Within rev-vdW-DF2, Si2O3H2 in R-3 (-1.2% [0001] uniaxial strain) (remark: doubtful) is found to have a hole mass (harmonic mean over directions) of 6.361 m_e.

InBNAs in P-6m2 was studied in LDA (remark: doubtful), where its hole mass (harmonic mean over directions) equals 0.242 m_e.

Within r2SCAN, the barium hafnium zirconium oxide Ba3HfZr2O9 in Amm2 (in the Ba3HfTi2O9 lattice) (remark: doubtful) is found to have a hole mass (harmonic mean over directions) of 1.208 m_e.

Within PBE+D3(BJ), the gallium aluminum oxide GaAl3O6 in R3 (uniaxial [0001] strain of +3%, laterally clamped) is found to have a hole mass (harmonic mean over directions) of 2.001 m_e.

the indium gallium aluminum antimonide InGaAl2Sb4 in P-4m2 was studied in PBE (remark: doubtful: the gap is so narrow that the bands may be inverted), where its hole mass (harmonic mean over directions) equals 0.058 m_e.

K2SeBr6 in Fm-3m (+2% uniaxial strain along [111], other dimensions held) was studied in GLLB-SC (remark: doubtful), where its hole mass (harmonic mean over directions) equals 1.972 m_e.

Within r2SCAN+D3(BJ), LiCH3O3 in Pna21 (remark: doubtful) is found to have a hole mass (harmonic mean over directions) of 5.804 m_e.

CSi9 in I-4 was studied in PBE, where its hole mass (harmonic mean over directions) equals 0.343 m_e.

Within PBE, thortveitite-type Mg2As2O7 (-2% [100] uniaxial strain) is found to have a hole mass (harmonic mean over directions) of 1.448 m_e, an energy relative to the unstrained cell of 1.544 meV/atom and a uniaxial stress, positive in tension of -1.798 GPa.

Within PBEsol, TlSbO3 in R-3 (in the KSbO3 lattice) is found to have a hole mass (harmonic mean over directions) of 1.022 m_e.

GdCl3 in P63/m (+1% uniaxial strain along [0001]) was studied in PBEsol (remark: doubtful), where its hole mass (harmonic mean over directions) equals 1.850 m_e.

Within LDA, the hafnium tin oxide HfSnO4 in Pmma ((100) biaxial strain, ε = -4.5%) is found to have a hole mass (harmonic mean over directions) of 3.353 m_e.

Within PBE, alpha-Ga2O3 in R-3c (+1% (0001) biaxial strain, out-of-plane dimension fixed) is found to have a hole mass (harmonic mean over directions) of 1.477 m_e, an energy relative to the unstrained cell of 2.846 meV/atom and a mean in-plane stress, positive in tension of 4.847 GPa.

B3NP2 in Imm2 (+3% (100) biaxial strain, out-of-plane dimension fixed) was studied in PBE, where its hole mass (harmonic mean over directions) equals 0.299 m_e.

the scandium aluminum nitride ScAlN2 in P4/mmm was studied in PBEsol, where its hole mass (harmonic mean over directions) equals 0.263 m_e.

Within PBEsol, pre-perovskite PbTiO3 in I4/m ((001) biaxial strain, ε = +3%) is found to have a hole mass (harmonic mean over directions) of 1.130 m_e, an energy relative to the unstrained cell of 5.749 meV/atom and a mean in-plane stress, positive in tension of 2.300 GPa.

Within r2SCAN, the titanium zirconium oxide TiZrO4 in Cmmm (in the HfZrO4 lattice) is found to have a hole mass (harmonic mean over directions) of 2.089 m_e.

the strontium cerium oxide SrCeO3 in P3m1 ((0001) biaxial strain, ε = -3%) was studied in r2SCAN (remark: doubtful), where its hole mass (harmonic mean over directions) equals 3.521 m_e.

ZnSiN2 in P3m1 was studied in PBE, where its hole mass (harmonic mean over directions) equals 0.654 m_e.

the sodium tungsten nitride Na3WN3 in Cc ((010) biaxial strain, ε = +1.5%) was studied in PBEsol (remark: doubtful), where its hole mass (harmonic mean over directions) equals 3.314 m_e.

the tantalum niobium nitride TaNb3N4 in Pmm2 was studied in PBE (remark: doubtful), where its hole mass (harmonic mean over directions) equals 0.185 m_e.

GeSiO4 in C2 was studied in PBEsol+U (remark: doubtful), where its hole mass (harmonic mean over directions) equals 3.323 m_e.

H2YGaO4 in Pm (-3% biaxial strain in the (001) plane, other dimensions held) was studied in PBE (remark: doubtful), where its hole mass (harmonic mean over directions) equals 1.681 m_e.

B3ScAl2N6 in P31m was studied in LAK, where its hole mass (harmonic mean over directions) equals 1.624 m_e.